Simulation summary

* ZrRuSi (zirconium ruthenium silicide) (space group Pnma): DFT-PBEsol enthalpy of formation -0.96 eV/atom